DFT results

Formula; Symmetry; Case; Method; Calculated bandgap energy [eV]; lab value
La3Y2LuO9; P3m1; -2.25% biaxial strain in the (10-10) plane; DFT-PBEsol; 3.28; -
C6H3F3; C2/c, #15; P = 4.5 GPa; HSE06+D3(BJ); 5.30; -
Fe3Pt12Al; P4/mmm, #123; ε_biax = +2.25% in the (001) plane; hybrid DFT (HSE06); 0.00; -
LiAsO2; P2_1/m, #11; -; MS2; 2.92; -
Mg3Zn2S2Te3; Imm2, #44; -; HISS; 2.74; -
C4H8N2O2Se; P-1, #2; ε_biax = -1% in the (010) plane; AK13; 2.86; -
KRuO3; R-3; -; MN15-L; 0.00; -
TiSn2Pt2Se10; P3m1; -; vdW-DF-cx; 0.00; -
Ca4Mg4Si3Ge; I4mm, #107; ε_biax = +0.5% in the (001) plane; hybrid DFT (HSE06); 0.50; -
La2Sn2O7; Fd-3m, #227; strained +0.75% in shear between [001] and [110]; hybrid DFT (HSE06); 4.48; unstrained La2Sn2O7 (pyrochlore, Fd-3m): band gap = 4.3 eV
Ga6TeSe2S3; P3m1, #156; ε = +1.5% along [1-100], all other strain components zero; HSE06+D3; 0.78; -
LiH2I; P21/m; +0.75% biaxial strain in the (001) plane; revPBE0; 6.66; -